Calculated properties

| crystal | system | method | remark | result |
|---|---|---|---|---|
| clean Si₀.₅Ge₀.₅(001)-(2×1) with ain-plane = a_Si (ε = −2.0%) | reaction GeH4(g) → GeH3* + H* (dissociative adsorption) at the two atoms of one dimer (bare Si and bare Si), 2.36 nm² cell | transition-state theory on HSE06-D3(BJ)//r2SCAN+rVV10 | r2SCAN+rVV10 missed its lab check on barriers; one random arrangement of the alloy | log10 of the rate constant of crossing the barrier in s⁻¹ (from the adsorbed state, 800 °C) 9.8; log10 of the rate constant of crossing the barrier in s⁻¹ (from the adsorbed state, 1000 °C) 10.2 |
| Ge(110) surface with its remaining dangling bonds terminated by H | reaction BH3(g) → BH2* + H* (dissociative adsorption) at two bonded surface atoms (bare Ge and bare Ge), 1.36 nm² cell | transition-state theory on r2SCAN+rVV10 | this method missed its lab check on barriers | log10 of the rate constant of crossing the barrier in s⁻¹ (from the start of the path, 300 °C) 10.0; log10 of the rate constant of crossing the barrier in s⁻¹ (from the start of the path, 400 °C) 10.3; log10 of the rate constant of crossing the barrier in s⁻¹ (from the start of the path, 500 °C) 10.5 |
| Mo(110) whose terrace holds 3.6 O atoms per nm² | etch step *MoO + *O → MoO2(g) (the Mo is an adatom, and takes O from the terrace), 1.12 nm² cell | transition-state theory on rev-vdW-DF2//r2SCAN+rVV10 | not checked against measurements; the products lie above the transition state | log10 of the rate constant of crossing the barrier in s⁻¹ (25 °C) 7.7; log10 of the rate constant of crossing the barrier in s⁻¹ (250 °C) 10.0; log10 of the rate constant of crossing the barrier in s⁻¹ (600 °C) 11.3 |
| stepped Si(001)-(2×1) with rebonded SB steps, H-terminated except at the reaction site | reaction Si3H8(g) → Si2H5* + SiH3* (dissociative adsorption) at the two atoms of the upper terrace's last dimer (bare Si and bare Si), 4.73 nm² cell | transition-state theory on r2SCAN+rVV10 | this method missed its lab check on barriers | log10 of the rate constant of crossing the barrier in s⁻¹ (from the adsorbed state, 800 °C) 9.9; log10 of the rate constant of crossing the barrier in s⁻¹ (from the adsorbed state, 1000 °C) 10.3 |
| amorphous InGaZnO4 with 6.9 OH per nm² | reaction O-TiCl3* + H2O → O-TiCl2(OH)* + HCl (co-reactant's ligand exchange; following O-H* + TiCl4 → O-TiCl3* + HCl; the grafted Ti is bonded to one O and one OH of the surface), 1.16 nm² cell | transition-state theory on r2SCAN+rVV10 | this method missed its lab check on barriers; one patch of a glass that a learned potential made; the products lie above the transition state | log10 of the rate constant of crossing the barrier in s⁻¹ (from the adsorbed state, 400 °C) 7.9 |
| α-cristobalite SiO2(101) with 4.9 single silanols per nm² | reaction O-MoCl4* + HCOOH → O-MoCl3(O2CH)* + HCl (co-reactant's ligand exchange; following O-H* + MoCl5 → O-MoCl4* + HCl; the grafted Mo is bonded to one O of the surface), 1.63 nm² cell | transition-state theory on HSE06-D3(BJ)//r2SCAN+rVV10 | r2SCAN+rVV10 missed its lab check on barriers; a lower path may exist | log10 of the rate constant of crossing the barrier in s⁻¹ (from the adsorbed state, 300 °C) 6.1; log10 of the rate constant of crossing the barrier in s⁻¹ (from the adsorbed state, 400 °C) 7.2 |
| clean GaAs(001) β2(2×4) | reaction AsH3(g) → AsH2* + H* (dissociative adsorption) at the two atoms of one dimer (bare As and bare As), the dimer is a top one, 2.55 nm² cell | transition-state theory on HSE06-D3(BJ)//r2SCAN+rVV10 | r2SCAN+rVV10 missed its lab check on barriers; a higher saddle may lie on the way; the adsorbed state is at another site | log10 of the rate constant of crossing the barrier in s⁻¹ (from the adsorbed state, 400 °C) -4.7; log10 of the rate constant of crossing the barrier in s⁻¹ (from the adsorbed state, 550 °C) -1.4; log10 of the rate constant of crossing the barrier in s⁻¹ (from the adsorbed state, 700 °C) 0.9 |
| Ir(111) surface, no adsorbates or surface termination groups | reaction Cl* + SiMe3* → SiMe3Cl (ligand's removal by a reducing agent's fragment; following SiMe3Cl → SiMe3* + Cl*; the grafted Si is bonded to one Ir of the surface), 1.02 nm² cell | transition-state theory on r2SCAN+rVV10 | not checked against measurements | log10 of the rate constant of crossing the barrier in s⁻¹ (100 °C) -8.9; log10 of the rate constant of crossing the barrier in s⁻¹ (200 °C) -4.3; log10 of the rate constant of crossing the barrier in s⁻¹ (300 °C) -1.4; log10 of the rate constant of crossing the barrier in s⁻¹ (400 °C) 0.7 |